Crystal, Symmetry, Case, Functional, Remark, Substitution energy E_sub [eV]
TiSi2C3, Cm, "substitutional Al impurity at the Si site (site 1 of 4), substitution level 1/16", PET-OMat-S (machine-learned potential), -, 0.82
ZrTaC2, P3m1, "Pb substituting for Ta (site 2 of 3), 1 in 9", DFT (PBEsol), -, 7.80
PtAg3, Pm-3m, "Sb substituting for Pt, 1 in 8", DFT (PBEsol), -, -0.28
HgGa4Sb4Te, R3m, "substitutional As impurity at the Sb site (site 3 of 4), substitution level 1/16", r²SCAN+D3(BJ)-ATM+SOC, doubtful: it includes the strain energy of another functional's geometry, -0.20
ScNiCu, I4mm, "substitutional Pt impurity at the Cu site, substitution level 1/9", PET-OMat-S (machine-learned potential), -, -1.20
L12 AuCu3, Pm-3m, "substitutional Ca impurity at the Cu site, substitution level 1/24", hybrid DFT (HSE06), -, 0.17
beta-ZnMoO4, -, "substitutional As impurity at the O site (2-fold site), substitution level 1/16", DFT (PBEsol), -, 5.48
RbAgHgSe2, C2/m, "substitutional Cd impurity at the Ag site, substitution level 1/6", DFT (PBEsol), -, -0.24
Mg3AuZn2, P4/mmm, "substitutional Cd impurity at the Zn site, substitution level 1/8", DFT (r2SCAN), -, 0.03
Cd6S5Se, P2/m, "P substituting for Se, 1 in 4", PET-OMat-S+D3(BJ) (machine-learned potential), -, 1.83
Sr2Ir3AuGa4, C222, "Ge substituting for Ga (site 1 of 3), 1 in 12", BEEF-vdW, doubtful: it includes the strain energy of another functional's geometry, 0.06
MgLa2HfO6, P2_1/c, "substitutional S impurity at the O site (site 1 of 3), substitution level 1/24", hybrid DFT (HSE06), doubtful: two programs disagree under PBEsol, 3.88
Ti3Zn3N, Fd-3m, "substitutional P impurity at the N site, substitution level 1/4", hybrid DFT (HSE06), -, 1.55
2H-TaSe2, P6_3/mmc, "substitutional As impurity at the Ta site, substitution level 1/8", SevenNet-l3i5 (machine-learned potential), doubtful: it includes the strain energy of another functional's geometry, 2.80
ZrPt3Al2, P6_3/mmc, "substitutional Zn impurity at the Al site, substitution level 1/12", optPBE-vdW, -, 0.92
FeAl6, Cmcm, "substitutional Sc impurity at the Al site (site 2 of 3), substitution level 1/24", hybrid DFT (HSE06), -, -0.50
Ba2BiSbO6, C2/m, "Ge substituting for Bi, 1 in 4", GAM, doubtful: it includes the strain energy of another functional's geometry, 0.55
SnGe4Si, P1, "In substituting for Sn (next to 2 Ge and 2 Si), 1 in 4", rev-vdW-DF2, doubtful: it includes the strain energy of another functional's geometry, 0.41
IrNi2Zn4, I4/mmm, "substitutional Mn impurity at the Ir site, substitution level 1/4", vdW-DF-C09, doubtful: it includes the strain energy of another functional's geometry, 1.51
CrAl3, I4/mmm, "substitutional Sb impurity at the Cr site, substitution level 1/8", MACE-MPA-0 (machine-learned potential), -, 2.58
HfPd6Al, P4/mmm, "substitutional Sc impurity at the Hf site, substitution level 1/4", DFT (r2SCAN), -, 0.14
ZnC4H2O4, C2/c, "Si substituting for C (next to 1 H), 1 in 16", hybrid DFT (HSE06), doubtful: it includes the strain energy of another functional's geometry, 1.79
CsRbCd2P2, P-3m1, "substitutional Sb impurity at the P site, substitution level 1/8", PBEsol+D3(BJ), doubtful: it includes the strain energy of another functional's geometry, 0.20
Ba2Ag5BiS6, C2/m, "substitutional P impurity at the S site (next to 1 Ag, 3 Ba and 2 Bi), substitution level 1/18", PBEsol+D3(BJ), doubtful: it includes the strain energy of another functional's geometry, 2.57
Nb2MoO8, P1, "substitutional Zr impurity at the Nb site (site 2 of 2), substitution level 1/6", DFT (PBEsol), -, 0.34
Ca4Ag2ZnGa, R-3m, "substitutional Au impurity at the Ag site, substitution level 1/8", vdW-DF3-opt1, doubtful: it includes the strain energy of another functional's geometry, -0.98
Sr2As, I4/mmm, "substitutional P impurity at the As site, substitution level 1/10", r²SCAN+D3(BJ)-ATM, doubtful: it includes the strain energy of another functional's geometry, 0.30
In7As2Sb5, P1, "S substituting for As (site 2 of 2), 1 in 4", PET-OMat-S (machine-learned potential), -, -0.32
CuTi2Te4, I4_1/amd, "substitutional Cr impurity at the Cu site, substitution level 1/4", MACE-MPA-0 (machine-learned potential), -, 0.82
Cu2CdSnTe4, I-42m, "substitutional Se impurity at the Te site, substitution level 1/16", DFT (LDA), doubtful: it includes the strain energy of another functional's geometry, -0.25
Ta2Zn3Al3, Pmmm, "substitutional In impurity at the Zn site (next to 4 Al, 4 Ta and 4 Zn), substitution level 1/12", r²SCAN+D3(BJ), -, 1.08
high-temperature Ru2Ge3, -, "substitutional Zn impurity at the Ge site (5-fold site), substitution level 1/24", vdW-DF-cx, doubtful: it includes the strain energy of another functional's geometry, 1.56